DFT-r2SCAN predicts that YW2Si2C (space group P4/mmm, #123) has a phonon-limited resistivity at 300 K of 43.0 μΩ cm.
DFT-r2SCAN gives Rh5Pd (space group P4/mmm) a phonon-limited resistivity at 300 K of 8.5 μΩ cm.
DFT-r2SCAN predicts that LaPt2Al (space group R-3m, #166) has a phonon-limited resistivity at 300 K of 19.0 μΩ cm.
DFT-r2SCAN predicts that MoAs (space group P-6m2) (-3% uniaxial strain along [0001], other dimensions held) has a phonon-limited resistivity at 300 K of 12.8 μΩ cm.
DFT-r2SCAN gives LaAuZnGa2 (space group I-4m2, #119) a phonon-limited resistivity at 300 K of 17.1 μΩ cm.
DFT-PBEsol gives NbMoAl (space group Imma, #74) a phonon-limited resistivity at 300 K of 45.3 μΩ cm.
DFT-PBEsol gives Nb2CN (space group Amm2, #38) a phonon-limited resistivity at 300 K of 56.5 μΩ cm.
DFT-r2SCAN predicts that LaV2Si2C (space group P4/mmm, #123) has a phonon-limited resistivity at 300 K of 41.7 μΩ cm.
DFT-r2SCAN gives Ag3CuAu2Sn2 (space group Amm2) (on the lattice of Ag3CuNi2Sn2) a phonon-limited resistivity at 300 K of 8.2 μΩ cm.
DFT-PBEsol predicts that MgScPdCu (space group F-43m, #216) has a phonon-limited resistivity at 300 K of 12.1 μΩ cm.
DFT-PBEsol predicts that CuNiSb (space group P4/nmm) (on the lattice of RhNiSb) has a phonon-limited resistivity at 300 K of 17.4 μΩ cm.
DFT-r2SCAN gives MgYAuGa (space group F-43m, #216) a phonon-limited resistivity at 300 K of 15.6 μΩ cm.
DFT-PBEsol predicts that TaNbMoP3 (space group Cm, #8) has a phonon-limited resistivity at 300 K of 20.6 μΩ cm.
DFT-PBEsol gives Ta2ZrN3 (space group P-62c, #190) a phonon-limited resistivity at 300 K of 23.2 μΩ cm.
DFT-PBEsol predicts that YTiNi4Ga2 (space group P-6m2) (on the lattice of YScNi4Ga2) has a phonon-limited resistivity at 300 K of 35.9 μΩ cm.
DFT-r2SCAN gives Zr2Ta2Cu (space group I4/mmm) a phonon-limited resistivity at 300 K of 40.8 μΩ cm.